First-principles data

CsErS2 (R-3m), -1.2% biaxial strain in the (0001) plane by PBEsol => atomic volume 27.2 Å³/atom
TiPdAl (P-62m) by MS-PBEl => atomic volume 15.7 Å³/atom
In2AlP3 (P-3m1) by CHGNet 0.3.0 (machine-learned potential) => atomic volume 19.9 Å³/atom
CsInS2 (I-4m2) by LDA => atomic volume 27.5 Å³/atom
Ti2VC2 (R-3m) by HSE06 => atomic volume 11.2 Å³/atom
Sr2Ru4Si2AsP (Amm2) by r²SCAN => atomic volume 18.4 Å³/atom
CaVO3 (Cmcm) by PBEsol => atomic volume 16.4 Å³/atom
SrCa2S3 (P-3m1) by r²SCAN => atomic volume 24.6 Å³/atom
MgCdZnSe3 (R3m) by SevenNet-l3i5+D3(BJ) (machine-learned potential) => atomic volume 25.8 Å³/atom
ZrPb2 (Cmcm) by r²SCAN => atomic volume 25.4 Å³/atom
Nd3SnN (Pm-3m) by r²SCAN => atomic volume 24.8 Å³/atom
CuAuCdGeTe4 (I-4) by HSE06 => atomic volume 30.1 Å³/atom
Ti4Cr (I4/m) by HSE03 => atomic volume 16.1 Å³/atom
ordered Ge0.5Si0.5C (R3m), at 5 GPa by LDA => atomic volume 11.1 Å³/atom
ordered In0.5Al0.5N (Pmc21), -2.4% biaxial strain in the (010) plane by PBEsol => atomic volume 12.4 Å³/atom
Rb2AuBr (R-3m) by PBEsol => atomic volume 40.4 Å³/atom
Ba2O5I (C2) by HSE06 => atomic volume 21.1 Å³/atom
cadmium diarsenide (CdAs2) (Pna21) by PET-OMAD-S (machine-learned potential) => atomic volume 27.1 Å³/atom
ordered K3AuSe0.5S1.5 (R3) by r²SCAN => atomic volume 32.4 Å³/atom
SrLi2GeS2Se2 (C2) by r²SCAN => atomic volume 22.7 Å³/atom
Ca2LaYZn2 (Pm) by SevenNet-0 (machine-learned potential) => atomic volume 29.3 Å³/atom
Hf2Co (I4/mcm) by r²SCAN => atomic volume 17.8 Å³/atom
Au2Al2Se3Te (C2), at 6 GPa by r²SCAN+D3(BJ) => atomic volume 22.0 Å³/atom
BaWS4 (I41/amd) by PET-MAD-S 1.6 (machine-learned potential) => atomic volume 32.2 Å³/atom